compound; space group; case; theory; mean atomic volume [Å3/atom]
ordered ZnSn₀.₅Si₀.₅O₃; R3, no. 146; biaxially strained by +3.6% in the (11-20) plane; r2SCAN meta-GGA; 10.2
HfZrGe2O8; Cm; at 15 GPa; r2SCAN meta-GGA; 11.4